First-principles data

We ran HSE06@PBE on LiAlH4 (I41/a, #88) (+2% axial strain in the [001] direction) and found that its calculated band gap is 4.88 eV.
We ran r2SCAN on TeMoO6 (Pmm2, #25) and found that its calculated band gap is 0.00 eV.
When Sn3HfF10 (Pmmm, #47) (pressurized to 9 GPa) is calculated with PBE0@PBE, the calculated band gap is 3.89 eV.
We ran SCAN on Pt3NiSi4 (Pm, #6) and found that its calculated band gap is 0.00 eV.
We ran HSEsol on CsLiZnF4 (P4/mmm) and found that its calculated band gap is 6.02 eV.
When K2TaCl6 (Fm-3m, #225) (+3% [110] uniaxial strain, lateral dimensions fixed) is calculated with r2SCAN, the calculated band gap is 0.00 eV.
When Zn6SSe3Te2 (P3m1, #156) (pressurized to 3 GPa) is calculated with HSE06@PBE, the calculated band gap is 1.25 eV.
When CsSrCl3 (P1, #1) (sheared by +0.75% between the [100] and [010] axes) is calculated with LDA, the calculated band gap is 4.57 eV.
When NaAgH2O2 (Pm, #6) is calculated with PBE+D4, the calculated band gap is 0.00 eV.
When ferroelectric orthorhombic HfO2 ((001) in-plane biaxial strain of +1%) is calculated with SCAN, the calculated band gap is 4.92 eV. Experiment gives unstrained HfO2 (phase not stated) a band gap of 5.8 eV (approximate value).
We ran r²SCAN+rVV10 on NiHg4 (Im-3m, #229) and found that its calculated band gap is 0.00 eV.
When Ta2NbTiSi4 (Pmm2, #25) is calculated with r2SCAN, the calculated band gap is 0.00 eV.